When Lu₂Pd₅PtSi in Cm is calculated with PBEsol, the electronic DOS in a window of about ±0.2 eV centered on the Fermi energy is 0.283 states/eV per atom.
When SnReSe4 in C2/m is calculated with rVV10, the electronic DOS in a window of about ±0.2 eV centered on the Fermi energy is 0.614 states/eV per atom, the spin polarization near the Fermi level is 32.71 % and the maximum atom-resolved spin moment is 0.951 Bohr magnetons.
When Mg₃Pt₃Zn₂ in Immm (+1% biaxial strain parallel to (001)) is calculated with PBEsol, the electronic DOS in a window of about ±0.2 eV centered on the Fermi energy is 0.260 states/eV per atom, the strain energy is 1.356 meV per atom and the mean in-plane stress (negative in compression) is 1.431 GPa.
When Nb₃V in Cmcm (-1% strain applied along the [001] axis) is calculated with BEEF-vdW, the electronic DOS in a window of about ±0.2 eV centered on the Fermi energy is 1.580 states/eV per atom, the strain energy is 0.982 meV per atom and the applied uniaxial stress (σ > 0 for tension) is -1.611 GPa.
When Pd3Cu2In2 in R-3m is calculated with HLE17, the electronic DOS in a window of about ±0.2 eV centered on the Fermi energy is 0.320 states/eV per atom.
We ran LDA on Ba3Pd2Zn2 in Immm and found that its electronic DOS in a window of about ±0.2 eV centered on the Fermi energy is 0.585 states/eV per atom.
We ran OFR2 on NiPd₃InBi in P3m1 and found that its electronic DOS in a window of about ±0.2 eV centered on the Fermi energy is 0.576 states/eV per atom.
We ran LDA+SOC on NbCu₂ in Immm (remark: doubtful) and found that its electronic DOS in a window of about ±0.2 eV centered on the Fermi energy is 0.560 states/eV per atom and its ⟨v_F⟩ is 3.845 10⁵ m/s.